Calculated properties

formula	space group	case	functional	density-of-states mass of the holes in HSE06 [mₑ]
orthorhombic Ag2GeTe2S	#36	-	HSE06 with spin-orbit coupling where it matters, at 300 K	1.67
tetragonal Mg4As2Te	#119	-	HSE06 with spin-orbit coupling where it matters, at 300 K	0.75
LaInS2	R-3m	-	HSE06 with spin-orbit coupling where it matters, at 300 K	0.39
orthorhombic Mg7AlSbTe7	#25	carriers: holes	HSE06 with spin-orbit coupling where it matters, at 300 K	1.05
orthorhombic ordered BeTe0.25S0.75	#26	carriers: holes	HSE06 with spin-orbit coupling where it matters, at 300 K	0.73
tetragonal ordered Mg0.2Hg0.8S	#119	-	HSE06 with spin-orbit coupling where it matters, at 300 K	1.32
trigonal MgBe2N2	#164	-	HSE06 with spin-orbit coupling where it matters, at 300 K	1.85
orthorhombic SrMg2As2	#62	-	HSE06 with spin-orbit coupling where it matters, at 300 K	0.92
rhombohedral Be2Ga5P5Se2	#160	-	HSE06 with spin-orbit coupling where it matters, at 300 K	0.77
tetragonal MgZn2BeTe4	#121	-	HSE06 with spin-orbit coupling where it matters, at 300 K	0.74
monoclinic Rb2CdZnH2Te2	#11	carriers: holes	HSE06 with spin-orbit coupling where it matters, at 300 K	2.80
monoclinic Ag2Al6AsP3S4	#10	-	HSE06 with spin-orbit coupling where it matters, at 300 K	1.00
tetragonal magnesium indium telluride	#82	-	HSE06 with spin-orbit coupling where it matters, at 300 K	0.67
tetragonal AgAl3As2S2	#115	-	HSE06 with spin-orbit coupling where it matters, at 300 K	0.78
monoclinic CdBeSe2	#9	-	HSE06 with spin-orbit coupling where it matters, at 300 K	0.73
ZnBe3Se4	C2	-	HSE06 with spin-orbit coupling where it matters, at 300 K	0.81